Simulation summary

Formula, Space group, System, Functional, Remark, net magnetic moment μ [μB/atom]
(100)-oriented BaFMnP surface, P4/nmm, film thickness 5.9 Å, r²SCAN+rVV10, -, 0.75
F7HO2V4, P1, -, HISS, -, 0.57
(11-20)-oriented CoCu3Ni surface, R3m, film thickness 3.7 Å, PBEsol, -, 0.48
BaScIrO6, P312, "(11-20) surface, 8.0 Å film", r2SCAN, -, 0.07
Co12CuPd2Rh, Imm2, -, r2SCAN, -, 1.48
OVZr3, Cmcm, -, HSE06, -, 0.52
Fe5MnNi6, C2/m, -, GAM, -, 1.77
Zr3VSe8, R-3m, "sheet, 2 layers", r²SCAN+D3(BJ), -, 0.10
(010)-oriented Mn3O6Re surface, P21/c, film thickness 7.8 Å, PBEsol, not the ground state; doubtful, 1.24
AlCo2NiPt2, -, "thin (110)-oriented layer, roughly 8 Å in thickness, outermost Al sites occupied by Ti", PBEsol, -, 0.50
CrFe5Ni6, C2/m, "(100) surface, 18.2 Å film", PBEsol, doubtful, 1.11
(100)-oriented Co2LaPSi surface, I4mm, film thickness 5.9 Å, PBEsol, -, 0.00
(100)-oriented Ir3Ti4V surface, I4/mmm, film thickness 10.8 Å, PBEsol, -, 0.15
Fe2HgPd12Zn, I4/mmm, -, LDA, -, 0.52
(100)-oriented MoO4Zr surface, Cmmm, film thickness 10.0 Å, HSE06, -, 0.33
FeNi6, R-3, "(10-11) surface, 8.2 Å film", HLE17, -, 0.92
Fe2Ni5Pd, Pbam, -, EV93, -, 1.21
KNaSmTaO5, P4/nmm, "(100) surface, 5.7 Å film", HSE06, -, 0.56
Co2Cu7Pt3, Cmmm, -, r2SCAN, -, 0.40
Co2Ir2Ru, -, "thin (0001)-oriented layer, thickness: approx. 10 Å, indexing: ordered cell, substitution: Ag for outermost Ir", LDA, -, 0.44
(110)-oriented MnRh2Zr surface, Fm-3m, film thickness 4.4 Å, HSE06, -, 1.17
(100)-oriented Ga5Mn2 surface, P4/mbm, film thickness 13.0 Å, r²SCAN+rVV10, -, 0.83
(001)-oriented Ir4Mn surface, I4/m, film thickness 7.6 Å, r2SCAN, not the ground state, 0.65
Ni2Fe2Pd3, Cm, -, r2SCAN, -, 1.22
Au4CoMg6Ni, I4/mmm, -, r2SCAN, -, 0.11
Rh3NiGa2, P4/mmm, -, PBEsol, -, 0.25
Ba2MnO6U, Fm-3m, -, r²SCANh, -, 0.50
NpAs (neptunium arsenide), Fm-3m, "(001) surface plane, film thickness 14.3 Å", r2SCAN, doubtful: the cell isn't fully relaxed, 1.98
Co2Mo2W, I4mm, -, PBEsol, -, 0.31
Cr2S4Zr, C2/m, -, BEEF-vdW, -, 0.87
MnRuSe2, P-4m2, "sheet, 1 layer", r²SCAN+D3(BJ), doubtful, 0.49
Mn3NiSn8, P422, -, BEEF-vdW, not the ground state, 0.73